Calculated properties

1. α-cristobalite SiO2(101) surface with 4.9 single silanol groups per nm², band of the antisymmetric N-C stretch of CH3 bonded to N (mixed with the rock of CH3 bonded to N; the lower in wavenumber of 2 such; one mode per cell) at the reacting site before the step O-Hf(C5H5)(NMe2)2* → O-HfH(C5H5)(NMe2)* + MeN=CH2 (earlier: HfCp(NMe2)3 binds at O-H and loses NMe2 as HNMe2), 1.6 nm² cell: r²SCAN+rVV10 (remark: such values missed their lab check in r2SCAN+rVV10) harmonic wavenumber 1131 1/cm
2. bare Ru(0001), band of the C-H stretch of CH3 bonded to Ru and Si (the higher in wavenumber of 2 such; 2 modes per cell) at the reacting site after the step SiHMe3 → SiMe3* + H*, 1.0 nm² cell: r²SCAN+rVV10 (remark: such values missed their lab check in r2SCAN+rVV10; the product may have lower forms) mean harmonic wavenumber weighted by IR intensity 3021 1/cm, fundamental frequency in the Morse oscillator model 2829 1/cm, harmonic frequency ω of the deuterated analog (D for H) 2192 1/cm
3. hydroxylated (-111) face of monoclinic-phase HfO2 with singly coordinated OH at 2.3 nm⁻² and bridging OH at 2.3 nm⁻², band of the Hf-O stretch of OH bonded to two Hf (mixed with the antisymmetric Hf-O stretch of O bonded to three Hf and Mo; one mode per cell) at the reacting site after the step O-H* + MoF6 → O-MoF5* + HF, 1.3 nm² cell: GGA-PBEsol (remark: such values missed their lab check in r2SCAN+rVV10; other bonds also changed, which the equation doesn't show; the product may have lower forms; less sure, as it couples to atoms that were held) harmonic wavenumber 572 1/cm
4. amorphous InGaZnO4 surface with 6.9 OH groups per nm², band of the O-H stretch of weakly hydrogen-bonded OH bonded to two Zn (one mode per cell) at the reacting site after the step O-H* + SiH3(NiPr2) → O-SiH3* + HNiPr2, 1.2 nm² cell: rev-vdW-DF2 (remark: such values missed their lab check in r2SCAN+rVV10; one small patch, and a learned potential made the glass; the product may have lower forms) harmonic wavenumber 3494 1/cm
5. adsorbate-free Si(001)-(2x1), band of the Si-Si stretch of SiH bonded to two Cl and Si (mixed with the symmetric Si-Cl stretch of Cl bonded to Si; motion of the slab's own bonds; one mode per cell) at the reacting site after the step SiH2Cl2(g) → SiHCl2* + H* (at the two atoms of one dimer (bare Si and bare Si)), 2.4 nm² cell: r²SCAN+rVV10 (remark: the product may have lower forms) harmonic wavenumber 450 1/cm
6. wurtzite GaN in P63mc, (B(Ga)–Cd(Ga)) defect complex, charge -1, C1 symmetry, local vibrational mode: the 7th highest of 7, in a phonon gap: r²SCAN (remark: its lab check passed, but had no case like this) harmonic wavenumber 443 1/cm, ω_harm (defect B: ¹¹B → ¹⁰B) 447 1/cm
7. C in Fd-3m, Al on C's site next to B on C's site, charge +1, nearly C3v symmetry, local vibrational mode: the 2nd highest of 2: HSE06 at r²SCAN's lattice harmonic wavenumber 1379 1/cm
8. β-phase Si3N4 (10-10) surface with areal densities of 4.5 NH2/nm² and 4.5 NH/nm², band of the Hf-Cl stretch of Cl bonded to Hf (the lower in wavenumber of 2 such; one mode per cell) at the reacting site after the step N-H* + HfCl4 → N-HfCl3* + HCl, 1.3 nm² cell: r²SCAN+rVV10 (remark: such values missed their lab check in r2SCAN+rVV10; the product may have lower forms; less sure, as it couples to atoms that were held) harmonic wavenumber 306 1/cm
9. uncovered (110) face of molybdenum, band of the bend of CH bonded to two C and three Mo (mixed with the bend of CH bonded to two C, Mo and Pt; the 3rd highest in wavenumber of 4 such; 2 modes per cell) at the reacting site after the step Pt(MeCp)Me3 → Pt(MeCp)Me2* + Me*, 1.1 nm² cell: r²SCAN+rVV10 (remark: such values missed their lab check in r2SCAN+rVV10; other bonds also changed, which the equation doesn't show; the product may have lower forms) mean harmonic wavenumber weighted by IR intensity 985 1/cm
10. clean ZnO(10-10) (wurtzite), band of the Zn-O stretch of O bonded to Mo and Zn (mixed with the Zn-O stretch of O bonded to Mo and three Zn; one mode per cell) at the reacting site after the step MoO2Cl2 → MoO2Cl* + Cl*, 1.3 nm² cell: r²SCAN+rVV10 (remark: such values missed their lab check in r2SCAN+rVV10; the product may have lower forms) harmonic wavenumber 459 1/cm
11. (NH2 + H)/AlN(10-10) at full coverage (one NH2 atop each surface Al, one H atop each surface N), band of the Al-N stretch of NH2 bonded to Al (mixed with the motion of the slab's own bonds; the lower in wavenumber of 2 such; 5 modes per cell) at the reacting site before the step N-H* + HfCl4 → N-HfCl3* + HCl, 0.9 nm² cell: r²SCAN+rVV10 mean harmonic wavenumber weighted by IR intensity 714 1/cm, harmonic frequency ω of the deuterated analog (D for H) 684 1/cm
12. hydroxylated α-Al2O3(0001) surface with 15.3 bridging OH groups per nm², band of the bend of OH bonded to two Al (the lower in wavenumber of 2 such; 2 modes per cell) at the reacting site before the step O-H* + RuCp2 → O-Ru(C5H5)* + CpH, 1.4 nm² cell: GGA-PBEsol (remark: such values missed their lab check in r2SCAN+rVV10; less sure, as it couples to atoms that were held) mean harmonic wavenumber weighted by IR intensity 761 1/cm
13. zinc-blende InP in F-43m, O on P's site next to P on In's site, charge +3, C3v symmetry, local vibrational mode: the 3rd highest of 5 found about its light atoms: RPBE at r²SCAN's lattice (remark: may lie within the host's longitudinal optical band) harmonic wavenumber for a supercell of 64 lattice sites with single-k-point sampling 355 1/cm
14. quartz-type GeO2, (Al(Ge)–H(i)) defect complex, charge 0, C1 symmetry, local vibrational mode: the highest of 6, mainly a stretch of O-H: HSE06 at r²SCAN's lattice harmonic wavenumber 3527 1/cm
15. zinc blende GaP, (N(P)–Si(Ga)) defect complex, charge 0, C3v symmetry, local vibrational mode: the 2nd highest of 2, shared by the defect's N and Si, 2-fold degenerate: r²SCAN harmonic wavenumber 426 1/cm, harmonic wavenumber for a supercell of 64 lattice sites with single-k-point sampling 426 1/cm, harmonic LVM frequency ω with ³⁰Si instead of ²⁸Si as the defect Si atom 420 1/cm, harmonic wavenumber after ¹⁴N → ¹⁵N isotopic substitution at the defect N atom 423 1/cm
16. 4H-SiC(0001), with one OH on each top Si atom, band of the rock of CH3 bonded to Si (mixed with the Si-O stretch of OH bonded to Si; the highest in wavenumber of 3 such; 3 modes per cell) at the reacting site after the step O-H* + SiMe3(NMe2) → O-SiMe3* + HNMe2, 1.0 nm² cell: r²SCAN+rVV10 (remark: an idealized termination; the product may have lower forms) mean harmonic wavenumber weighted by IR intensity 851 1/cm